We ran SevenNet-l3i5+D3(BJ) (machine-learned potential) on RbAuH₂S₂ (Pm) (remark: doubtful: it relaxed to a cell whose proportions differ from the given one's by over 8%) and found that its K0 is 15 GPa.

We ran SevenNet-0 (machine-learned potential) on Nb₅Ga₃C (P6₃/mcm) and found that its K0 is 184 GPa.

We ran PBEsol on Hf₂ZnAl (P4/mmm) and found that its K0 is 118 GPa.

When TiMoMn4 (F-43m) is calculated with MACE-MPA-0 (machine-learned potential), the K0 is 190 GPa.

When HgCdSTe (R3m) is calculated with PET-MAD-S 1.6 (machine-learned potential), the K0 is 45 GPa.

When RbMgP (P4/nmm) is calculated with HSE06, the K0 is 27 GPa.

We ran LDA on inverse Heusler Fe₂CoGe and found that its K0 is 249 GPa.

When HfGeO4 (I-4m2) (on the lattice of TiGeO4) is calculated with PBEsol, the K0 is 284 GPa. Measurements on unstrained HfGeO4 (I41/a) find a bulk modulus of 242 GPa.